Simulation summary

Within DFT (r2SCAN), boron trapped by the tantalum vacancy in Ta₂C (space group #164) (B coordinated by 1 C and 4 Ta) (remark: not checked against measurements) is found to have an interstitial B–vacancy binding energy without zero-point correction (positive = attractive) of 1.39 eV and an E_b of interstitial B to the vacancy (with ZPE, E_b > 0 for attraction) of 1.43 eV.